Calculated properties

formula; system; method; remark; activation barrier from the separately adsorbed reactants [eV]
reaction Ir(MeCp)* + H* → Ir* + MeCpH* on Ir(100); MeCpH: 1-methylcyclopentadiene; RPBE//rev-vdW-DF2; only an estimate, as no saddle converged; 2.64